First-principles data

HSE06-D3(BJ)//r2SCAN+rVV10 predicts that the reaction Al* + F* + SiBr4(g) → AlBr* + SiFBr3(g) at a top Al atom (originally bonded to 3 O and 3 F) on fluorinated α-Al₂O₃(0001) with 15.3 F/nm² (1.37 nm² surface cell) (remark: not checked against measurements) has a ligand-uptake reaction energy of 0.76 eV.
ωB97M-V//r2SCAN+rVV10 predicts that the reaction Hf(N2H4)* + N2H4(g) → Hf(N2H4)2* at a top Hf atom (originally bonded to 4 O and 3 Cl) on m-HfO₂(1̄11) chlorinated to 9.2 Cl per nm² (1.31 nm² surface cell) (remark: not checked against measurements; includes the strain of a crowded layer; may include a rearrangement of the surface) has a ligand-uptake reaction energy of -1.18 eV.